Simulation summary

Formula, Case, Functional, Remark, Arrhenius desorption activation energy of the intact molecule at 250 °C [eV], log10(k_des/s⁻¹) for molecular desorption at 150 °C, log10(k_des/s⁻¹) for molecular desorption at 250 °C, log10(k_des/s⁻¹) for molecular desorption at 350 °C, log10(k_des/s⁻¹) for molecular desorption at 450 °C
OH-terminated monoclinic HfO2(-111) (2.3 terminal and 2.3 bridging OH nm⁻²), "bis(ethylcyclopentadienyl)ruthenium adsorbed, in-plane cell area 1.31 nm²", transition-state theory on rev-vdW-DF2//r2SCAN+rVV10, not checked against measurements, 0.76, 8.7, 10.5, 11.6, 12.4